Calculated properties

Neutral C in an interstitial position (Cᵢ) in CaAu₂Zn₅ [#71] (pure-element reservoirs, 24-atom supercell) was studied in PET-OMat-S (machine-learned potential), where its defect formation energy equals 2.66 eV.
Within r2SCAN+rVV10, the neutral Ga vacancy (Vac_Ga) in VFeCoGa [#216] (pure-element reservoirs, 32-atom supercell) (remark: doubtful) is found to have a defect formation energy of 2.85 eV.
Within r2SCAN+SOC, the neutral Pt vacancy (V_Pt) (next to 1 As, 7 Cu and 4 Pt) in Pt₆Cu₅As [#71] (pure-element reservoirs, 36-atom supercell) (remark: doubtful: it includes the strain energy of another functional's geometry) is found to have a defect formation energy of 1.31 eV.
Within PBEsol, a neutral native O interstitial (Oᵢ) in CaPbSn₂O₆ [#38] (pure-element reservoirs, 30-atom supercell) is found to have a defect formation energy of 0.43 eV.